First-principles data

| Crystal | Space group | Theory | Result |
|---|---|---|---|
| Li₂PbO₂ | P-3m1, trigonal | GGA-PBE | electron mass in the lightest direction 0.579 mₑ; electron mass in the heaviest direction 0.753 mₑ; density-of-states mass of the electrons 1.555 mₑ; electrons' distance to the next band at their edge 4.03 eV; hole mass in the lightest direction 0.615 mₑ; hole mass in the heaviest direction 3.833 mₑ |
| ScInS₂Cl₂ | Pmmn, orthorhombic | r²SCAN | electron mass in the lightest direction 1.20 mₑ; density-of-states mass of the electrons 6.28 mₑ; electrons' distance to the next band at their edge 0.01 eV; electrons' least distance to the next band, among the states near their edge 0.00 eV; hole mass in the lightest direction 0.35 mₑ; density-of-states mass of the holes 1.68 mₑ |
| CsYTe₂ | R-3m, rhombohedral | r²SCAN+rVV10 | electron mass in the lightest direction 0.44 mₑ; electron mass in the heaviest direction 1.40 mₑ; density-of-states mass of the electrons 1.35 mₑ; electrons' distance to the next band at their edge 0.26 eV; electrons' least distance to the next band, among the states near their edge 0.09 eV; hole mass in the lightest direction 0.43 mₑ |
| CaPbBr4 | Fdd2 | r²SCAN | electron mass in the lightest direction 0.52 mₑ; electron mass in the heaviest direction 8.60 mₑ; density-of-states mass of the electrons 1.85 mₑ; electrons' distance to the next band at their edge 0.32 eV; electrons' least distance to the next band, among the states near their edge 0.00 eV; hole mass in the lightest direction 1.09 mₑ |
| SbSeCl | Pnma, orthorhombic | r²SCAN | electron mass in the lightest direction 0.26 mₑ; electron mass in the heaviest direction 0.83 mₑ; density-of-states mass of the electrons 1.19 mₑ; electrons' distance to the next band at their edge 0.46 eV; electrons' least distance to the next band, among the states near their edge 0.05 eV; hole mass in the lightest direction 0.62 mₑ |
| YP₁₂I₃ | P-1, triclinic | r²SCAN+rVV10 | electron mass in the lightest direction 0.16 mₑ; electron mass in the heaviest direction 1.31 mₑ; density-of-states mass of the electrons 0.41 mₑ; electrons' distance to the next band at their edge 0.44 eV; electrons' least distance to the next band, among the states near their edge 0.27 eV; distance from the electrons' edge to the other spin's 0.00 eV |
| NaPSe₂ | Pm, monoclinic | r²SCAN | electron mass in the lightest direction 0.10 mₑ; electron mass in the heaviest direction 0.83 mₑ; density-of-states mass of the electrons 0.20 mₑ; electrons' distance to the next band at their edge 2.27 eV; electrons' least distance to the next band, among the states near their edge 2.17 eV; hole mass in the lightest direction 0.16 mₑ |
| Cs₂Sn₂O₃ | R-3m, rhombohedral | r²SCAN | electron mass in the lightest direction 0.39 mₑ; electron mass in the heaviest direction 0.63 mₑ; density-of-states mass of the electrons 0.73 mₑ; electrons' distance to the next band at their edge 0.00 eV; electrons' least distance to the next band, among the states near their edge 0.00 eV; hole mass in the lightest direction 0.29 mₑ |
| Zr₂Pt₂InSb | P-4m2, tetragonal | r²SCAN | electron mass in the lightest direction 0.84 mₑ; electron mass in the heaviest direction 1.96 mₑ; density-of-states mass of the electrons 1.13 mₑ; electrons' distance to the next band at their edge 0.59 eV; electrons' least distance to the next band, among the states near their edge 0.59 eV; hole mass in the lightest direction 0.17 mₑ |
| NaMn2AuP2 | I4mm | a calculation of effective masses (r²SCAN on HSE06's structure, without spin-orbit coupling) | electron mass in the lightest direction 0.65 mₑ; electron mass in the heaviest direction 13.86 mₑ; density-of-states mass of the electrons 2.40 mₑ; electrons' distance to the next band at their edge 1.13 eV; electrons' least distance to the next band, among the states near their edge 0.32 eV; mean hole mass 0.44 mₑ |
| SrMgNiH₄ | P2₁3, cubic | r²SCAN+rVV10 | electron mass in the lightest direction 1.28 mₑ; electron mass in the heaviest direction 1.28 mₑ; density-of-states mass of the electrons 6.14 mₑ; electrons' distance to the next band at their edge 0.00 eV; electrons' least distance to the next band, among the states near their edge 0.00 eV; distance from the electrons' edge to the other spin's 0.00 eV |
| RbIn₄Br₅ | P4/mmm, tetragonal | r²SCAN | electron mass in the lightest direction 0.30 mₑ; electron mass in the heaviest direction 0.43 mₑ; density-of-states mass of the electrons 0.33 mₑ; electrons' distance to the next band at their edge 1.17 eV; electrons' least distance to the next band, among the states near their edge 0.73 eV; distance from the electrons' edge to the other spin's 0.00 eV |
| Ag₂YBiS₄ | P3m1, trigonal | GGA-PBE | electron mass in the lightest direction 0.15 mₑ; electron mass in the heaviest direction 7.93 mₑ; density-of-states mass of the electrons 0.41 mₑ; electrons' distance to the next band at their edge 1.47 eV; electrons' least distance to the next band, among the states near their edge 1.33 eV; hole mass in the lightest direction 1.15 mₑ |
| CuAuCl4 | C2/c | r²SCAN | electron mass in the lightest direction 0.78 mₑ; electron mass in the heaviest direction 2.20 mₑ; density-of-states mass of the electrons 1.59 mₑ; electrons' distance to the next band at their edge 0.29 eV; electrons' least distance to the next band, among the states near their edge 0.05 eV; hole mass in the lightest direction 2.25 mₑ |
| thallium antimony sulfide (TlSbS₂) | P2₁/m, monoclinic | GGA-PBE | electron mass in the lightest direction 0.17 mₑ; electron mass in the heaviest direction 0.75 mₑ; density-of-states mass of the electrons 0.52 mₑ; electrons' distance to the next band at their edge 0.75 eV; electrons' least distance to the next band, among the states near their edge 0.38 eV; hole mass in the lightest direction 0.58 mₑ |
| MgIn2GeO6 | R3 | r²SCAN | electron mass in the lightest direction 0.25 mₑ; electron mass in the heaviest direction 0.26 mₑ; density-of-states mass of the electrons 0.25 mₑ; electrons' distance to the next band at their edge 3.70 eV; electrons' least distance to the next band, among the states near their edge 3.61 eV; hole mass in the lightest direction 2.95 mₑ |